DFT results

Calculations on the recoil ejection of CH from the surface of diamond(111), with one H on each top C atom (15.74 eV center-of-mass recoil of CH along the outward normal, with its C atom 1.10 Å below the highest atom and 3 C-C bonds to the substrate, cell area 0.88 nm², T = 0 K, one trajectory) with r²SCAN molecular dynamics yield a magnetic moment enclosed by the atom-centred spheres of the CH at a simulation time of 3.66 fs of 0.00 μ_B, a magnetic moment enclosed by the atom-centred spheres of the CH at a simulation time of 8.2 fs of 0.00 μ_B, a magnetic moment enclosed by the atom-centred spheres of the CH at a simulation time of 15.63 fs of 1.04 μ_B, a magnetic moment enclosed by the atom-centred spheres of the CH at a simulation time of 26.13 fs of 1.07 μ_B, a magnetic moment enclosed by the atom-centred spheres of the CH at a simulation time of 38.13 fs of 0.69 μ_B and a magnetic moment enclosed by the atom-centred spheres of the CH at a simulation time of 50.13 fs of 0.68 μ_B.